{"compound": "hexagonal TaLiTe₂", "space_group": "P6₃/mmc", "method": "r2SCAN+rVV10", "calculated band gap E_g [eV]": 0.7}
{"compound": "tetragonal AlAuTe₂", "space_group": "I4̄2d", "method": "G0W0 with spin-orbit coupling", "calculated band gap E_g [eV]": 1.2}
{"compound": "orthorhombic CaSiO₃", "space_group": "Cmcm", "method": "HSE06", "calculated band gap E_g [eV]": 6.5}
{"compound": "tetragonal SnHg₄Mg₁₁Te₁₆", "space_group": "I4̄2m", "system": "start: r²SCAN", "method": "GW (G0W0@r2SCAN)", "calculated band gap E_g [eV]": 1.3}
{"compound": "hexagonal Ni₃K₂C₁₄Te₄", "space_group": "P6/m", "method": "r2SCAN", "calculated band gap E_g [eV]": 0.0}
{"compound": "Sb2O3", "space_group": "Pccn", "method": "DD-RSH-CAM with spin-orbit coupling", "calculated band gap E_g [eV]": 3.9, "experiment": "optical gap 3.3 eV (orthorhombic)"}
{"compound": "GdHf16V(CN2)9N18", "space_group": "Cm", "method": "HSE06", "calculated band gap E_g [eV]": 2.8}
{"compound": "RbPb2BiSe4", "space_group": "R3m", "method": "HSE06 with spin-orbit coupling", "calculated band gap E_g [eV]": 0.4}